DFT results

At the DFT-r2SCAN level, PtNiAl2 (I-4m2) shows a volumetric mass density of 9.682 g/cm³, a mean nearest-neighbour (NN) spacing of 2.555 Å, a lattice constant a of 3.614 Å, a lattice parameter c of 8.082 Å and a shortest interatomic distance involving Pt of 2.555 Å.